## LaScTa₂O₈ [P1, triclinic], phosphorus substitutional on oxygen (P_O) (site 3 of 8), 1-in-16 replacement
MACE-MPA-0 (machine-learned potential) results
substitution energy: 6.50 eV

## In₂AlPSb₂(010) surface [Imm2, orthorhombic], t_film = 6.6 Å
DFT-PBEsol results
calculated VBM–CBM gap: 0.00 eV

## rock-salt zirconium(IV) carbide [Fm-3m, cubic], neutral zirconium self-interstitial (Zrᵢ), 54 atoms per supercell
DFT-r2SCAN results
maximum displacement of a host atom from its unrelaxed position: 0.407 Å

## InAl₂N₃(11-20) surface [P3m1, trigonal], t_film = 9.8 Å
DFT-PBE results
VBM depth below vacuum: 5.20 eV

## Ba₂OS(11-20) surface [R-3m, rhombohedral], t_film = 8.3 Å
WC results
remark: doubtful: it includes the strain energy of another functional's geometry
γ_surf: 0.44 J/m2

## Cd₂Zn₄S₃Te₃ [Cm, monoclinic], iodine substitutional on tellurium (I_Te) (site 2 of 3), 1-in-9 replacement
DFT-r2SCAN results
calculated largest energy gap near the Fermi level: 1.007 eV
calculated HOMO-LUMO gap: 0.000 eV

## Cd₂TeSe [P-4m2, tetragonal], gallium substitutional on cadmium (Ga_Cd), 1-in-16 replacement
PET-OMat-S (machine-learned potential) results
substitution energy: 0.50 eV

## Zr₂Fe₂AsI [R3m, rhombohedral], sulfur substitutional on arsenic (S_As), 1-in-4 replacement
DFT-PBE results
calculated largest energy gap near the Fermi level: 0.283 eV
calculated HOMO-LUMO gap: 0.000 eV